formula, symmetry, case, theory, "d_min(N–Se), q = +3 [Å]", "N off-site displacement, q = +3 [Å]", "d_min(N–Se), q = +1 [Å]", "N off-site displacement, q = +1 [Å]", "d_min(N–Zn), q = 0 [Å]", "N off-site displacement, q = 0 [Å]"
ordered Mg₀.₅Zn₀.₅Se, P-4m2, "nitrogen substitutional on selenium, alloy with ordered site occupancies", DD-RSH-CAM, 1.84, 1.09, 1.96, 1.25, 1.95, 0.60